{"formula": "GeF2", "sg": "Pnma", "xc": "r²SCAN+D4", "total magnetic moment per atom [μB/atom]": 0.00}
{"formula": "Cs2CdGeSe4", "sg": "I-42m", "xc": "HSE06+D3", "total magnetic moment per atom [μB/atom]": 0.00}